Computed values

compound, symmetry, case, theory, remark, heat of formation [eV per atom]
Co2GeSi, "P21/c, #14", -, LDA, doubtful: it includes the strain energy of another functional's geometry, -0.47
Nb2W2MoS10, -, atomically thin sheet, optB88-vdW, doubtful: it includes the strain energy of another functional's geometry, -1.04
Pb3Ge2Sn, P3m1, -, r²SCAN, doubtful: it includes the strain energy of another functional's geometry, 0.19
Cd5Se2Te3, "I-4m2, #119", -, PET-OMAD-S+D3(BJ) (machine-learned potential), -, -0.34